formula  symmetry  method  net magnetic moment μ [Bohr magnetons per atom]
UMg2Rb3S6  C2/m  r2SCAN+rVV10  0.08